Computed values

## delta-titanium(III) nitride, (001) face, slab thickness = 4.2 Å
revPBE results
D(E) averaged from about 0.2 eV below to about 0.2 eV above EF: 0.564 states/eV per atom